- clean (111) surface of copper, surface Cu atom (bonded to 9 Cu, and to Cl of the adsorbate; level with the adsorbate-free surface's top heavy atom; one of 9 alike) beside reacted SbCl3 (split into Sb (on Cu) and 3 × Cl (on Cu)), areal coverage of 1.14 per square nanometer: r2SCAN ΔSCF on r2SCAN+rVV10 geometries (remark: its lab check passed, but had no case like this; other products may be lower) Cu 2p3/2 binding energy (referenced to the Fermi level, calibrated to one measured line) 932.65 eV, Cu 2p3/2 relative binding energy (substrate line set to zero) -0.15 eV, initial-state Cu 2p3/2 chemical shift referenced to the substrate signal -0.35 eV, final-state term of ΔE<sub>B</sub>(Cu 2p3/2) relative to the substrate peak 0.20 eV